[r2SCAN] trigonal AlBSb2 (space group P3m1, trigonal): density of states at the Fermi level = 0.033 states/eV per atom
[PBE] trigonal TiCoNiSi6 (space group P3m1, trigonal), under an applied pressure of 5 GPa: calculated band gap = 0.00 eV
[r2SCAN] rhombohedral HgSnCO (space group R3m, rhombohedral): lattice constant a = 3.577 Å, lattice constant c = 18.04 Å, density = 8.655 g/cm³, mean distance to the nearest neighbour = 2.088 Å
[r2SCAN] monoclinic Ni8GeSi7 (space group Pm, monoclinic): volume = 12.1 Å³ per atom
[r2SCAN+rVV10] orthorhombic I (space group Fmmm, orthorhombic), under an applied pressure of 2 GPa: density of states within about 0.4 eV of the Fermi level = 0.476 states/eV per atom
[PET-OMat-S (machine-learned potential)] tetragonal MnPdNi6 (space group P4/mmm, tetragonal): energy of formation = -0.04 eV per atom
[PBE] tetragonal Hf3GeO8 (space group P-4m2, tetragonal): calculated smallest direct gap = 1.174 eV
[PBE] orthorhombic La3ReO8 (space group Cmcm, orthorhombic): calculated band gap = 2.02 eV